First-principles data

With PET-MAD-S 1.6 (machine-learned potential), we obtain for SnHfSi2O8 [Imm2] (at 5 GPa) a volume of 10 Å³/atom.

Calculations on hexagonal NbZrS2Te2 [#187] with optB88-vdW yield a volume of 25 Å³/atom.